DFT results

[r2SCAN+SOC] SrCaAuAl [Amm2], on the lattice of SrCaAuZn: DOS near E_F (about ±0.2 eV) = 0.744 states/eV per atom, ⟨v_F⟩ = 4.182 10⁵ m/s
[DFT-r2SCAN] MgCd2Se3 [Cc]: theoretical energy gap = 1.74 eV